Simulation summary

r²SCAN predicts that the (0001) face of trigonal CoNi2 in P-3m1 (film 18.0 angstroms in thickness) (remark: doubtful: it includes the strain energy of another functional's geometry) has a surface energy of 1.94 J/m^2.